DFT results

In2Ag3 (space group P-3m1)
functional: r2SCAN-L
remark: doubtful: it includes the strain energy of another functional's geometry
energy relative to the Fddd phase: -45.42 meV/atom